Ti₄PAsBiSb (P2/m) (+3% biaxial strain in the (001) plane, other dimensions held) was studied in MACE-MPA-0 (machine-learned potential) (remark: without LO-TO splitting), where its highest optical phonon frequency at Γ equals 362 cm-1.